triclinic SbI3Cl3F5 (space group P1, no. 1) by PBEsol+D3 (remark: doubtful) → harmonic mean of the directional hole effective masses 5.342 m0
rhombohedral CsSbF6 (caesium hexafluoroantimonate) (space group R-3, no. 148), (11-20) slab, d_slab = 7.6 Å by DFT-LDA → surface energy γ 0.15 J m-2
orthorhombic ZrTiSi2 (space group Pmn21, no. 31) by DFT (PBEsol) (remark: doubtful: it includes the strain energy of another functional's geometry) → formation enthalpy -0.92 eV atom⁻¹
monoclinic MgCdSe2O8 (space group C2/m, no. 12) by DFT (PBE) → ρ_calc 4.204 g cm⁻³, mean nearest-neighbour (NN) spacing 1.748 Å, cell length a 8.507 Å, cell length b 5.581 Å, c 7.032 Å, lattice parameter β (conventional cell) 90.26 degrees
rhombohedral InGaSeTe (space group R3m, no. 160) by SCAN (remark: doubtful: it includes the strain energy of another functional's geometry) → formation enthalpy -0.49 eV atom⁻¹
galena (PbS) (space group Fm-3m), Te substituting for S, 1 in 16 by HSE06@PBE → calculated max. energy gap near E_F 0.780 eV, calculated highest occupied to lowest unoccupied eigenvalue gap 0.780 eV; vs experiment: undoped PbS (NaCl type, Fm-3m): band gap = 0.42 eV (300 K, direct)
orthorhombic MnCoP (space group Pnma, no. 62), (010) slab, d_slab = 3.4 Å by r2SCAN meta-GGA → D(E) averaged from about 0.2 eV below to about 0.2 eV above E_F 0.725 states/eV per atom, near-E_F spin polarization -20.30 %, maximum site-projected spin moment 3.364 μB
rhombohedral bismuth iron oxide by DFT (PBE) (remark: not the ground state; doubtful) → magnetic moment 0.89 μB/atom; vs experiment: BiFeO3 (perovskite): saturation moment per atom = 0.01 μB (in a saturating field, 5 K, weak ferromagnetism of canted antiferromagnet, epitaxial film, SQUID magnetometry)
monoclinic ZnSiS3 (space group Cc, no. 9), (010) slab, d_slab = 5.6 Å by DFT (PBE) → calculated VBM–CBM gap 1.74 eV
orthorhombic NbAl (space group Cmmm, no. 65), (010) slab, d_slab = 19.3 Å by r2SCAN+rVV10 → D(E) averaged from about 0.2 eV below to about 0.2 eV above E_F 0.428 states/eV per atom
Cu3Au-type TiZn3, (111) slab, d_slab = 4.5 Å by DFT (PBE) → electron work function 4.35 eV
orthorhombic ZrIn2N3 (space group Immm, no. 71) by MACE-MPA-0 (machine-learned potential) → modulus of rigidity (Hill average) 42.81 GPa, Young's modulus (Voigt–Reuss–Hill average) 116.5 GPa, highest Γ-point phonon frequency of the simulation cell 366.2 cm^-1, VRH Poisson's ratio 0.361, v_L (polycrystal) 5.087 km s⁻¹, isotropic aggregate V_S 2.374 km s⁻¹
orthorhombic barium difluoride, (010) slab, d_slab = 6.2 Å by DFT (PBEsol) (remark: doubtful) → calculated VBM–CBM gap 6.31 eV; vs experiment: bulk BaF2 (Fm-3m): band gap = 10.59 eV
Ag2GaAlSe4 (space group I-4) by DFT (PBEsol) → cell length a 5.918 Å, c 11.09 Å
IrSi2, (111) film, around 10 angstroms thick, outermost silicon swapped out for aluminum by DFT (PBEsol) → mean nearest-neighbour (NN) spacing 2.412 Å, thickness t measured between outermost atomic centres 7.955 Å, d_NN between a substituted site and the rest of the film 2.474 Å
triclinic TiGeSi2N4O2 (space group P1, no. 1) by DFT (PBE) → modulus of rigidity (Hill average) 58.31 GPa, Young's modulus (Voigt–Reuss–Hill average) 147.0 GPa, highest Γ-point phonon frequency of the simulation cell 953.2 cm^-1, excess enthalpy over a mechanical mixture of Cc GeSiN2O and Cc TiSiN2O 9.295 meV/atom, VRH Poisson's ratio 0.261, v_L (polycrystal) 7.521 km s⁻¹
tetragonal ZnCdTe2 (space group I-42d, no. 122), neutral Cd-site vacancy, 32-site supercell by DFT (PBEsol) → average outward displacement of the defect's nearest neighbors -0.234 Å, largest host-atom relaxation distance 0.242 Å
anti-CdI2-type ditantalum carbide, (10-10) slab, d_slab = 10.8 Å by DFT (PBEsol) → D(E) averaged from about 0.2 eV below to about 0.2 eV above E_F 0.652 states/eV per atom
orthorhombic CoCuInSb (space group Pmn21, no. 31), As incorporated on the Sb sublattice, 12.5% As-doped by optB86b-vdW → D(E) averaged from about 0.4 eV below to about 0.4 eV above E_F 0.622 states/eV per atom
Mo2V2S5Se3 (space group P3m1), As substituting for Se (site 2 of 3), 11.1% As by PBE+D3(BJ) → D(E) averaged from about 0.4 eV below to about 0.4 eV above E_F 0.392 states/eV per atom, near-E_F spin polarization -18.87 %, net spin magnetization integrated over the cell 4.978 μB, maximum site-projected spin moment 0.766 μB
tetragonal MoGeSi (space group I4mm, no. 107), neutral Ge-on-Si antisite, 27-site supercell by DFT (PBE) → D(E) averaged from about 0.4 eV below to about 0.4 eV above E_F 0.197 states/eV per atom
Pd5CaSe (space group P4/mmm), Al substituting for Ca, 1 in 4 by r2SCAN meta-GGA → ΔE_sub -0.17 eV
Sn4As3 (space group R-3m), (10-11) surface, 3.5 Å film by DFT (PBEsol) → surface energy γ 0.65 J m-2
monoclinic NbWS4 (space group Pm, no. 6), sheet, 4-layer-thick film by r2SCAN meta-GGA → D(E) averaged from about 0.2 eV below to about 0.2 eV above E_F 0.436 states/eV per atom
ZrSiC2 (space group P63mc), (10-10) surface, 5.7 Å film by DFT (PBEsol) → E_vac − E_CBM 2.95 eV
trigonal Si2CGe (space group P3m1, no. 156) by GFN1-xTB (tight binding) → D(E) averaged from about 0.4 eV below to about 0.4 eV above E_F 0.147 states/eV per atom
monoclinic WMoS2Se2 (space group Pm, no. 6), neutral Mo-site vacancy (site 2 of 2), 24-site supercell by GFN1-xTB (tight binding) (remark: doubtful: it relaxed to a cell whose proportions differ from the given one's by over 8%) → calculated highest occupied to lowest unoccupied eigenvalue gap 0.000 eV
monoclinic Be6TeSe5 (space group Cm, no. 8) by DFT (PBEsol) → harmonic mean of the directional hole effective masses 0.333 m0
rhombohedral InAlO3 (space group R32, no. 155) by r2SCAN meta-GGA → calculated VBM–CBM gap 3.41 eV
rhombohedral Cd4SSeTe2 (space group R3m, no. 160) by PET-OMat-S (machine-learned potential) (remark: without LO-TO splitting) → maximum zone-center phonon frequency (no LO-TO splitting) 249 cm^-1
rhombohedral GaAl4As3Sb2 (space group R3m, no. 160) by DFT (PBE) → single-crystal elastic constant C13 28.53 GPa, single-crystal elastic constant C33 118.0 GPa, single-crystal elastic constant C44 30.51 GPa
FeB-type lanthanum monosilicide, (010) slab, d_slab = 4.0 Å by r2SCAN meta-GGA → E_vac − E_CBM 2.23 eV